DFT results

(2×1)-reconstructed Si<sub>0.5</sub>Ge<sub>0.5</sub>(100) with each dimer atom capped by a single H, surface Ge atom (bonded to H and 2 Ge, and to Ga of the adsorbate; 0.1 Å above the adsorbate-free surface's top heavy atom) beside reacted GaCl3 (inserted into a surface Ge-Si bond), coverage 0.82 per nm² by r²SCAN ΔSCF on r²SCAN+rVV10 geometries (remark: its lab check passed, but had no case like this; one random arrangement of the alloy; a 3p hole stands in for the 3d one; other products may be lower) => Ge 3d5/2 BE (vs. E<sub>vac</sub> of the adsorbate-free surface, one-point calibration to experiment) 33.79 eV, Ge 3d5/2 relative binding energy (substrate line set to zero) 0.15 eV, initial-state contribution to the Ge 3d5/2 core-level shift relative to the substrate peak -0.06 eV, Ge 3d5/2 final-state shift vs. the substrate line 0.21 eV